{"formula": "W2SO9", "sg": "Cmmm", "case": "pressurized to 6 GPa", "xc": "DFT-PBE", "mean density of states in a window of roughly ±0.4 eV centred on EF [states/eV per atom]": 0.124}
{"formula": "ordered In0.5Al0.5N", "sg": "P-6m2", "expt.": "In0.5Al0.5N (alloy, wurtzite, P63mc): optical gap = 2.56 eV (film, sputtered on sapphire, degenerate n-type 10^20-10^21 cm-3, Burstein-Moss shifted)", "xc": "PBEsol+D3(BJ)", "theoretical direct gap Eg,dir [eV]": 1.425}
{"formula": "cubic CaZrO3", "sg": "Pm-3m", "case": "at 1.5 GPa", "xc": "GW (G0W0@PBE)", "theoretical direct gap Eg,dir [eV]": 5.374}
{"formula": "LaScSi2O7", "sg": "C2", "xc": "DFT-PBE", "min. optical phonon freq. at Γ (imag. as negative) [1/cm]": 75.14}
{"formula": "MgSnO2", "sg": "Pm", "xc": "DFT-PBE", "formation energy [eV/atom]": -1.81}
{"formula": "In2GaAlO6", "sg": "Cm", "xc": "DFT (LDA)", "formation energy [eV/atom]": -2.27}
{"formula": "ZrS2", "case": "sheet", "xc": "DFT-PBEsol", "theoretical bandgap energy [eV]": 1.02}
{"formula": "Ba2HfO4", "sg": "I4/mmm", "xc": "CHGNet 0.3.0 (machine-learned potential)", "isotropic shear modulus μ (Hill approximation) [GPa]": 45.47, "Hill-averaged Young's modulus [GPa]": 118.9, "C11 [GPa]": 192.7, "C12 [GPa]": 55.47, "C13 [GPa]": 67.55, "C33 [GPa]": 162.5}
{"formula": "BiTeCl", "case": "sheet", "xc": "DFT (r2SCAN)", "nearest-neighbor distance averaged over all atoms [Å]": 2.702, "height difference Δz between the highest and lowest atoms [Å]": 4.398, "lattice constant a [Å]": 4.086, "unit cell dimension b [Å]": 7.528, "average distance from the Bi site to its first coordination shell [Å]": 2.603}
{"formula": "ZrSiTe", "sg": "P4/nmm", "case": "(100) biaxial strain, ε∥ = +1%, ε⊥ = 0", "xc": "r2SCAN+rVV10", "theoretical bandgap energy [eV]": 0.00}
{"formula": "FeNiTi2O6", "sg": "R3", "xc": "DFT-PBE", "formation energy [eV/atom]": -2.15}
{"formula": "Hf2GeSiO8", "sg": "I-4m2", "xc": "SevenNet-0 (machine-learned potential)", "mean atomic volume [Å³/atom]": 11.4}
{"formula": "CsRbBi2F8", "sg": "P2/m", "case": "+1% biaxial strain parallel to (010)", "xc": "DFT-PBEsol", "lattice constant a [Å]": 7.316, "unit cell dimension b [Å]": 4.138, "cell length c [Å]": 7.955, "ρ [g/cm³]": 5.712, "nearest-neighbor distance averaged over all atoms [Å]": 2.407, "d_min(F–first shell) [Å]": 2.236}
{"formula": "Ta2CN", "sg": "P3m1", "case": "-2% biaxial strain parallel to (0001)", "xc": "r2SCAN+D3(BJ)-ATM", "mean atomic volume [Å³/atom]": 13.1}
{"formula": "ordered Hf0.5Zr0.5O2", "sg": "P-4m2", "xc": "PET-OMAD-S (machine-learned potential)", "mean atomic volume [Å³/atom]": 11.0}
{"formula": "Sr4ZrHf3O12", "sg": "Pmmm", "case": "pressurized to 2 GPa", "xc": "HSE03", "theoretical bandgap energy [eV]": 4.89}